Computed values

We ran PBEsol+SOC on Ti substituting for Ta (site 1 of 4) in Ta2CN in P-6m2 (12.5% Ti) and found that its electronic density of states near the Fermi level (within about 0.4 eV) is 0.531 states/eV per atom, its net magnetic moment of the simulation cell (spin only) is 0.919 μ_B, its maximum local spin moment is 0.557 μ_B and its maximum on-site orbital magnetic moment (absolute value) is 0.016 μ_B. When Sc2Zn3In3 in Pmmm, orthorhombic is calculated with r2SCAN+SOC, the electronic density of states near the Fermi level (within about 0.4 eV) is 0.441 states/eV per atom. When Ca2MgCu4Ga3 in C222, orthorhombic is calculated with BEEF-vdW, the electronic density of states near the Fermi level (within about 0.4 eV) is 0.483 states/eV per atom. When a neutral vacant Nb site (Va_Nb) (next to 4 C and 2 N) in Ti3Nb2CN4 in I4mm, tetragonal (simulation box of 50 atoms) is calculated with r²SCAN, the electronic density of states near the Fermi level (within about 0.4 eV) is 0.334 states/eV per atom.